Compound & Case & Functional & Remark & Result \\
\hline
amorphous In-Ga-Zn oxide (In:Ga:Zn = 2:1:2) & O atom (bonded to 2 In and 1 Zn; 2.76 Å from the defect) at interstitial H (charge -1; as H on metal; nearest metals Zn at 1.7 Å, Zn at 1.7 Å, In at 2.7 Å, In at 3.2 Å and Zn at 3.4 Å) & LAK on r2SCAN geometries & such values missed their lab check; a learned potential made the glass; usually not the lowest form at this charge & quadrupole coupling C_Q of ¹⁷O 5.38 MHz \\
aluminum nitride (AlN) & B at the Al position neighboring interstitial N, charge +3, atom: N with 2 N at 1.30 to 1.35 Å and 1 B at 1.48 Å, part of the defect & r²SCAN & - & Bader charge of N (ground state) -0.48 e \\
amorphous In-Ga-Zn oxide (In:Ga:Zn = 3:1:1) & O atom (of those within 4 Å) whose 1s level changes most at an O vacancy (charge +2) & r2SCAN with half a core hole & such values missed their lab check; a learned potential made the glass; some sites aren't minima in HSE06; some sites include a lasting rearrangement of the glass & onset of the O K-edge absorption (where the cross-section reaches 0.25 Mb, with 1 eV broadening, calibrated to ZnO's measured peak, mean over 16 sites) 531.59 eV; onset of the O K-edge absorption (where the cross-section reaches 0.25 Mb, with 1 eV broadening, calibrated to ZnO's measured peak, lowest of 16 sites) 530.54 eV; onset of the O K-edge absorption (where the cross-section reaches 0.25 Mb, with 1 eV broadening, calibrated to ZnO's measured peak, highest of 16 sites) 532.63 eV; scatter (1σ) of the onset of the O K-edge absorption (over 16 sites) 0.61 eV; onset of the O K-edge absorption (where the cross-section reaches 0.25 Mb, with 1 eV broadening, calibrated to ZnO's measured peak, mean over the 3 sites where it's bonded to 2 In and 1 Ga) 531.30 eV; onset of the O K-edge absorption (where the cross-section reaches 0.25 Mb, with 1 eV broadening, calibrated to ZnO's measured peak, mean over the 3 sites where it's bonded to 3 In) 531.04 eV \\
α-cristobalite SiO2(101) with 4.9 single silanols per nm² & reaction O-H* + Si(nPr)Cl3 → O-Si(nPr)Cl2* + HCl (first ligand exchange), 1.63 nm² cell & ωB97M-V//r2SCAN+rVV10 with a CCSD(T) cluster correction & not checked against measurements & adsorption energy before reaction (negative if bound) -0.65 eV; reaction energy (from the separated reactants to the separated products) -0.59 eV; reaction energy (from the separated reactants to the adsorbed products, before desorption) -1.03 eV; desorption energy of the gaseous product 0.45 eV \\
N on O's site in amorphous InGaZnO4 & mean over sites & HSE06 & a learned potential made the glass; not checked against measurements, and a related check on crystals missed; the RPA puts such levels lower in energy & transition level below conduction band (+1/-1) 0.93 eV \\
m-phase Hf$_{0.5}$Zr$_{0.5}$O$_{2}$ (P21/c) containing lutetium at 12.5% and niobium at 12.5% of all cations & zero external stress, random alloy modelled by one Hf$_{12}$Zr$_{12}$Lu$_{4}$Nb$_{4}$O$_{64}$ SQS & PBEsol & not checked against measurements & mean optical permittivity 5.30 \\
the gas-phase dissociation Ta(OMe)5⁺ → Ta(OMe)4 + OCH3⁺ (rearranged) & - & ωB97M-V//ωB97X-D3(BJ) & not checked against measurements & dissociation energy at 0 K 3.34 eV \\
gas-phase reaction Ti(OMe)4(thf) → Ti(OMe)4 + THF & thf: tetrahydrofuran & ωB97M-V//PBE0-D3(BJ) & not checked against measurements & bond dissociation enthalpy at 298 K 45.0 kJ/mol; Gibbs energy of reaction at 298 K and 1 bar -11 kJ/mol; Gibbs energy of reaction at 500 K and 1 bar -48 kJ/mol; Gibbs energy of reaction at 700 K and 1 bar -83 kJ/mol \\
Si-substituted Hf$_{0.5}$Zr$_{0.5}$O$_{2}$ (monoclinic, P21/c) with a Si cation fraction of 3.12% & zero external stress, random alloy modelled by one Zr$_{16}$Hf$_{15}$SiO$_{64}$ SQS & r2SCAN+rVV10 & - & mean Born effective charge of Si 4.32 e; mean Born effective charge of Hf 5.15 e; mean Born effective charge of Zr 5.25 e; mean Born effective charge of O -2.59 e \\
H-terminated Si(100)-(2×1) (one H per dimer atom) & O atom (in C3H9HfO3; bonded to C and Hf; one of 3 alike) of the adsorbed product of the step Si-H* + Hf(OMe)4 → Si-Hf(OMe)3* + MeOH, surface concentration Γ = 0.85 nm⁻² & PBEsol ΔSCF on r2SCAN+rVV10 geometries & its lab check passed, but had no case like this; the product may have lower forms & core-level O 1s binding energy (from the vacuum level of the adsorbate-free surface, calibrated to one measured line) 536.79 eV \\
otherwise H-covered 4H-SiC(0001) & reaction B(CH3)3(g) → B(CH3)2* + CH3* (dissociative adsorption) at two neighbouring top atoms (bare Si and bare Si), 0.98 nm² cell & r2SCAN+rVV10 & its electronic state is in doubt & zero-point correction to the transition-state energy (relative to the separated reactants) -0.07 eV; zero-point correction to the adsorption energy before reaction -0.03 eV; zero-point correction to the reaction energy (from the separated reactants to the product) 0.02 eV \\
gas-phase ion-pair formation e⁻ + In(SiMe3)Cl2 → In(SiMe3)Cl⁺ (rearranged) + Cl⁻ + e⁻ & - & r2SCAN-D4//ωB97X-D3(BJ) & not checked against measurements & thermochemical threshold energy at 0 K 5.51 eV \\